Calculated properties

DFT-r2SCAN predicts that La2PtAs in Cmcm has a lattice parameter along the a axis of 4.179 angstrom, a cell length b of 23.85 angstrom, a lattice parameter c of 4.424 angstrom, a ρ of 8.252 g cm⁻³, an avg. NN distance r_NN of 3.029 angstrom and a min. internuclear distance of 3.012 angstrom.

DFT-r2SCAN gives a Hf dopant on a Ca site in calcium tungstate in C2/c, No. 15 (on 1 of 4 sublattice sites) a lattice parameter along the a axis of 7.391 angstrom, a cell length b of 10.95 angstrom, a lattice parameter c of 5.185 angstrom, an average distance from the impurity site to the 8 nearest atoms of 2.211 angstrom and a ΔV_atom/V_atom of -7.593 %.

DFT-r2SCAN gives a Se dopant on a P site (site 1 of 5) in Al3B5P5As3 in P3m1, No. 156 (on 1 of 15 sublattice sites) a lattice parameter along the a axis of 3.507 angstrom, a lattice parameter c of 23.68 angstrom and a ΔV_atom/V_atom of 1.150 %.

DFT-r2SCAN gives a vanadium dopant on a Mn site in MoMnInC in P-3m1, No. 164 (on 1 of 8 sublattice sites) a lattice parameter along the a axis of 3.073 angstrom, a lattice parameter c of 13.64 angstrom, an average distance from the impurity site to the 3 nearest atoms of 1.996 angstrom and a ΔV_atom/V_atom of 1.475 %.

DFT-PBEsol gives a Cd dopant on an In site in Ba5Pt2In in Fmmm, No. 69 (on 1 of 4 sublattice sites) a lattice parameter along the a axis of 11.98 angstrom, a cell length b of 12.01 angstrom, a lattice parameter c of 15.75 angstrom, an average distance from the impurity site to the 10 nearest atoms of 3.726 angstrom and a ΔV_atom/V_atom of 0.026 %.

DFT-r2SCAN predicts that a Zn dopant on an Al site (next to 3 Cu and 3 Pt) in Pt2NiCuAl6 in P3m1, No. 156 (on 1 of 24 sublattice sites) has a lattice parameter along the a axis of 4.153 angstrom, a lattice parameter c of 10.09 angstrom, an average distance from the impurity site to the 6 nearest atoms of 2.536 angstrom and a ΔV_atom/V_atom of -0.169 %.

r²SCAN+D3(BJ) gives Sn7ZnO8 in Amm2, No. 38 a lattice parameter along the a axis of 3.797 angstrom, a cell length b of 7.574 angstrom and a lattice parameter c of 19.10 angstrom.

DFT-PBEsol gives a Zn dopant on a Fe site (next to 4 Fe and 8 Mn) in Mn5Fe3 in Cmmm, No. 65 (on 1 of 12 sublattice sites) (remark: doubtful) a lattice parameter along the a axis of 7.018 angstrom, a cell length b of 6.921 angstrom, a lattice parameter c of 3.486 angstrom, an average distance from the impurity site to the 12 nearest atoms of 2.514 angstrom and a ΔV_atom/V_atom of 1.572 %.